DFT results

[vdW-DF-C09] NaAuF6 (R-3): average volume per atom = 12.6 Å^3/atom